RbTlPdI4 (P4/mmm, #123), (112) face, against: TiO2 by band alignment (HSE06, as a correction to r2SCAN+rVV10) (remark: about 1.2 eV more on a face of like energy) → barrier for electrons from rutile TiO2 by HSE06 at the most stable face 0.32 eV
Mg9W12(OH)2S24Cl16 (P3, #143) by r²SCAN → magnetic moment 0.0 μB per atom